According to PET-OMat-S (machine-learned potential), Ag2 Au3 Zn1 in #123 has an E_f of -0.13 eV atom⁻¹.
According to r2SCAN, SnWMoSe6 in Cm (remark: doubtful: it includes the strain energy of another functional's geometry) has an E_f of -0.40 eV atom⁻¹.